Computed values

V-doped 3C-SiC (F-43m) with 3.12% of the C sites substituted (1.5×10²¹ cm⁻³), ordered neutral dopants, r2SCAN lattice parameters of the pristine host, site symmetry 3m, spin-orbit coupling neglected / r²SCAN (remark: not checked against measurements; its carriers are neither clearly free nor bound; the conduction band edge is ill-defined) / shift on doping of the fourth-lowest level into which the conduction band edge splits (majority spin): 0.747 eV / spectral weight of the fourth-lowest level into which the conduction band edge splits (majority spin): 14 %
4H-SiC (P63mc) with Mn on 6.25% of the Si sites (3.0×10²¹ cm⁻³), periodic array of neutral dopants, site beside 4 C (quasi-cubic), at the undoped r2SCAN lattice, site symmetry 3m, no spin-orbit coupling / r²SCAN (remark: not checked against measurements; another form is close in energy, and other methods may prefer it; the conduction band edge is ill-defined) / shift on doping of the fourth-lowest level into which the conduction band edge splits (minority spin): 0.197 eV / spectral weight of the fourth-lowest level into which the conduction band edge splits (minority spin): 18 % / shift on doping of the fifth-lowest level into which the conduction band edge splits (minority spin): 1.088 eV / spectral weight of the fifth-lowest level into which the conduction band edge splits (minority spin): 8 %
O-doped Ge (Fd-3m, 3.12 at.% substitutional O, 1.4×10²¹ cm⁻³), periodic array of neutral dopants, at the undoped r2SCAN lattice, site symmetry mm2, no spin-orbit coupling, conduction band edge taken at L / TASK on r2SCAN geometries (remark: not checked against measurements; the host is distorted throughout the cell; another form is close in energy, and other methods may prefer it; its carriers are neither clearly free nor bound; the conduction band edge is ill-defined) / shift on doping of the fourth-lowest level into which the conduction band edge splits: 0.400 eV / spectral weight of the fourth-lowest level into which the conduction band edge splits: 16 %